First-principles data

Calculations on In2Ga2B4AsP7 (P1) (P1 order with 32% unlike pairs) with GW (G0W0@HSE06) (remark: doubtful: a label or description may not fit the structure that was computed) yield a theoretical minimum direct band gap of 1.124 eV. Calculations on C2H6Cd (P21/c, #14) with HSE06+D3(BJ) yield a theoretical minimum direct band gap of 4.889 eV and a harmonic average of the effective mass of holes over crystal directions of 1.319 m_e.